Computed values

transition-state theory on RPBE//r²SCAN+rVV10 predicts that the reaction SiCl3CH3(g) → SiCl2CH3* + Cl* (dissociative adsorption) at two neighbouring top atoms (bare C and bare C) on otherwise H-covered 4H-SiC(000-1) (0.98 nm² simulation cell) (remark: r2SCAN+rVV10 missed its lab check on barriers; a spin crossing wasn't calculated) has a log10 of the rate of crossing the barrier in s⁻¹ (from the gas at 1 Torr, per free site, 1100 °C) of -4.6, a log10 of the rate of crossing the barrier in s⁻¹ (from the gas at 1 Torr, per free site, 1350 °C) of -3.6 and a log10 of the rate of crossing the barrier in s⁻¹ (from the gas at 1 Torr, per free site, 1600 °C) of -2.8. rev-vdW-DF2 predicts that SiH2F2 adsorbed on the Si-terminated C54 TiSi2(111) surface (remark: some starts fell apart, so it may be short-lived) has a zero-point energy change on adsorption of -0.05 eV, a net Bader charge on the adsorbate of -0.58 e, a work function change on adsorption (one adsorbate per 1.36 nm²) of 0.43 eV and a highest harmonic wavenumber of the adsorbate of 2110 cm-1. DFT-r2SCAN predicts that an interstitially incorporated O2 molecule in amorphous indium-zinc oxide (In:Zn molar ratio of 1:3) (at a site beside a void where it rests at charge 0 as a triplet O2 molecule, with O bonded to Zn at 2.36 Å, and O bonded to Zn at 2.31 Å, Fermi level at the conduction band minimum, against O2 gas) (remark: a learned potential made the glass; not checked against measurements, and a related check on crystals missed; without dispersion; one site in one model; includes a lasting rearrangement of the glass) has a formation energy (charge 0) of 1.86 eV. r²SCAN+rVV10 gives N2O adsorbate on a free graphene layer (intact molecule, surface coverage 0.77 nm^-2) a net Bader charge on the adsorbate of -0.01 e and a work function change on adsorption of 0.00 eV.